Simulation summary

LAK on r²SCAN geometries gives an In atom (bonded to 5 O at 2.02 to 2.56 Å) in indium zinc oxide (amorphous, 1 In per 3 Zn) (defect-free quenched configuration #4) (remark: such values missed their lab check, which had only other elements; a learned potential made the glass) an indium-115 quadrupolar coupling C_Q of -248 MHz.

DFT (r2SCAN) gives a peroxide O-O dimer (self-trapped holes, defect charge +2) in amorphous In-Zn-O (2:1 In:Zn) (Fermi level at the conduction band minimum, against the perfect film) (remark: a learned potential made the glass; not checked against measurements, and a related check on crystals missed) a standard deviation over sites at the top of the valence band of the formation energy (charge +2) of 0.22 eV.

ωB97M-V//ωB97X-D3(BJ) predicts that the gas-phase dissociative ionization e⁻ + Ru(allyl)Br(CO)3 → Ru(allyl)Br(CO)2⁺ + CO + 2 e⁻ (remark: not checked against measurements) has a thermochemical reaction threshold ΔE(0 K) of 9.50 eV.

DLPNO-CCSD(T)/CBS//B3LYP-D4 plus ωB97M-V/SMD solvation gives the reaction HF + Si(OH)2(OSiH3)2 → SiH3(OH) + SiF(OH)2(OSiH3) in aqueous solution (1 molar in pure water, molecules treated as undissociated, explicit solvent omitted) (remark: checked against only a few measurements; the continuum hydrates HF too weakly) a free energy of reaction ΔG_r (T = 25 °C) of -25.6 kJ mol⁻¹.

HSE06-D3(BJ)//r²SCAN+rVV10 predicts that the reaction Br* + H* → HBr(g) (recombinative desorption) at two neighbouring rebonded atoms at a step's foot (Si-Br and Si-H) on otherwise clean Si(001)-(2×1) with rebonded SB step edges (surface supercell of 4.73 nm²) (remark: not checked against measurements; a structure isn't fully relaxed; other bonds change too; the steps were kept buckled, though a level form with spins is lower in some methods) has a ΔE_rxn (separated products) of 3.20 eV.

r²SCAN with semicore states gives a Zn atom (bonded to 4 O at 1.86 to 2.08 Å) in glassy InGaZnO4 (defect-free quenched configuration #4) (remark: such values missed their lab check; a learned potential made the glass) a ⁶⁷Zn NMR quadrupolar coupling parameter C_Q of -21.2 MHz.

DFT (r2SCAN) predicts that a Zn atom (bonded to 5 O; 3.29 Å from the defect) at interstitial H (charge -1; as H on metal; nearest metals In at 1.9 Å, In at 1.9 Å, In at 2.9 Å, Zn at 3.3 Å and Ga at 3.4 Å) in amorphous In-Ga-Zn-O (In:Ga:Zn = 2:1:1) (remark: not checked against measurements; a learned potential made the glass; usually not the lowest form at this charge; without the cell's charged background, about 0.2 eV higher per unit of positive charge; with the core hole its sign may differ) has a Zn 1s XPS binding energy shift (initial-state approximation) referenced to the mean of all Zn sites in the defect-free film of -0.47 eV and a Zn 1s binding energy shift in the initial-state approximation, relative to the same atom without the defect of -0.18 eV.

RPBE gives Nb at a substitutional site in molybdenum (remark: the same calculation in PBEsol missed its lab check) a V_rel of 2.1 Å3, a slope of the defect formation energy versus biaxial strain in the (110) plane (tensile positive) of -36 meV/% and a ∂E_form/∂ε for [100] uniaxial loading with free lateral relaxation, tensile strain positive of -16 meV/%.

scalar-relativistic r²SCAN predicts that the isolated neutral Fe–Ni diatomic system (lowest electronic state found, head-on collision, vs. center-of-mass energy) (remark: not checked against measurements) has a distance of closest approach at 1000 eV of 0.521 angstrom and a distance of closest approach at 3000 eV of 0.3694 angstrom.

hybrid DFT (HSE06) predicts that H migration by the interstitial mechanism in wurtzite AlN (P63mc) (path: the lowest for long-range travel along one line, charge -1) (remark: not checked against measurements) has a lowest eigenvalue of the saddle-point elastic dipole tensor relative to the orientation-averaged ground state (positive for lattice expansion) of -10.5 eV, a middle principal value of the elastic dipole difference between the transition state and the orientational average of the ground state, positive for expansion of 6.9 eV and a max. principal value of the migration dipole tensor, transition state minus orientational average of the ground state (> 0 for expansion) of 6.9 eV.

optB88-vdW//rev-vdW-DF2 gives the reaction CCHCCHCO* → CHCCHC* + CO* on Co(0001) (remark: not checked against measurements) a ΔE_r (each adsorbed species calculated separately) of -0.59 eV.

B2GP-PLYP-D3(BJ)//ωB97X-D3(BJ) predicts that the gas-phase ion-pair formation e⁻ + SiF3(OtBu) → SiF3⁻ + OtBu⁺ (rearranged) + e⁻ (remark: not checked against measurements) has a thermochemical reaction threshold ΔE(0 K) of 9.02 eV.